DFT results

HfZr2TiO8 in P-42m by evGW@r2SCAN -> calculated E_gap 6.2 eV
trigonal K2LiIrH6 in P-3m1 by hybrid DFT (HSE06) (remark: without LO-TO splitting) -> highest phonon wavenumber at q = 0 (without LO–TO splitting) 2021 cm^-1
rhombohedral Ba2OsBiO6 in R-3, uniaxial strain ε = -0.75% along [1-100] by B3LYP (remark: not the ground state; doubtful: the cells may differ in a second way, such as a distortion that only some of them made, so their differences needn't come from the stated change) -> calculated E_gap 2.3 eV
rhombohedral CrPbS2 in R-3m by DFT-PBEsol -> stiffness matrix element C12 47.43 GPa, stiffness matrix element C13 41.28 GPa, stiffness matrix element C33 160.8 GPa, stiffness matrix element C44 5.24 GPa, maximum site-projected spin moment 2.605 Bohr magnetons, VRH Poisson's ratio 0.385